DFT results

C at the Σ13 (510)[001] symmetric tilt grain boundary in fcc Cu, one solute atom per 0.98 nm² by RPBE (remark: the same calculation in r2SCAN missed its lab check) -> minimum segregation energy over all sites, relative to an interstitial site in bulk Cu (negative if bound) -0.75 eV